DFT results

When the (010) surface of Y6Rh5Cu (Cmmm) (21.5 Å film) is calculated with HISS, the computed Eg is 0.0 eV.
When the (1 1 0) surface of orthorhombic Ti3Sn (5.0 Å film) is calculated with r2SCAN, the DOS within ~0.2 eV of EF is 1.671 states/eV per atom.
When Ba18 K18 Sb17 Te1 (R3m, #160) is calculated with r2SCAN, the unit cell dimension a is 15.63 angstrom and the cell length c is 31.37 angstrom.
We ran optPBE-vdW on a neutral missing Ni atom (12-fold site) in La1 Ni6 Si4 (P-6m2, #187) (33-atom cell) and found that its DOS within ~0.4 eV of EF is 0.584 states/eV per atom.
We ran SOGGA on neutral H at an interstitial site in In1 N1 Ti2 (R3m, #160) (28-atom cell) and found that its DOS within ~0.4 eV of EF is 0.502 states/eV per atom.
We ran optB88-vdW on B2 IrAl (Pm-3m) and found that its DOS within ~0.4 eV of EF is 0.368 states/eV per atom.
We ran PBEsol on a neutral missing Si atom in Au3 Ba1 Si1 (R3, #146) (35-atom cell, from the pure elements) (remark: doubtful) and found that its E_f is 1.7 eV.
When Ge1 Hf1 O8 Si2 (Cmm2, #35) is calculated with TM, the mh* (harmonic average over directions) is 1.688 m0.
We ran PBEsol on neutral H at an interstitial site in beta-iron(II) sulphate (48-atom cell) and found that its total spin magnetic moment of the cell is 31 μ_B and its largest local magnetic moment (spin contribution) is 3.387 μ_B.
When a neutral missing Hf atom (6-fold site) in B2 Bi1 Hf3 (P6_3/mmc, #194) (36-atom cell) is calculated with r²SCAN+SOC, the DOS within ~0.4 eV of EF is 0.434 states/eV per atom.
When an isolated sheet of Ga2 S1 Te1 (P6_3mc, #186) (2 layers) is calculated with PET-OMat-S+D3(BJ) (machine-learned potential), the cleavage energy Ecl is 0.3 J/m2.
We ran TM on FeCoN2 (P-4m2) and found that its average volume per atom is 9 A^3/atom.